SrCaAl2Si2 [P-3m1] was studied in r2SCAN, where its Al–Si nearest-neighbor distance equals 2.43 Å, its Ca–Si nearest-neighbor distance equals 3.27 Å and its Sr–Al nearest-neighbor distance equals 3.41 Å.